Simulation summary

Q: What does PBEsol (partly with r2SCAN force constants) + T-matrix and Boltzmann transport give for Cu on the Si site in 3C-carborundum (uncharged, 3 unpaired e⁻) (remark: the same calculation in r2SCAN missed its lab check; leaves out scattering by the defect's spin or reorientation; may not be converged in the phonon mesh; from a small supercell, whose images affect the defect strongly)?
A: The threshold defect concentration (lowering the lattice thermal conductivity at 300 K by 10%) is 2.9e+18 cm⁻³ and the threshold defect concentration (lowering the lattice thermal conductivity at 300 K by 50%) is 7.2e+19 cm⁻³.

Q: What does HSE06 on r2SCAN geometries give for an O atom (bonded to 3 In and 1 Zn; 2.85 Å from the defect) at interstitial H (charge +1; as a hydroxyl; nearest metals Zn at 2.3 Å, Zn at 2.4 Å, In at 2.7 Å, In at 2.8 Å and Ga at 2.9 Å) in amorphous In-Ga-Zn oxide (In:Ga:Zn = 4:2:3) (remark: such values missed their lab check; a learned potential made the glass; the structure isn't a minimum in HSE06; includes a lasting rearrangement of the glass)?
A: The quadrupole coupling C_Q of ¹⁷O is -3.50 MHz.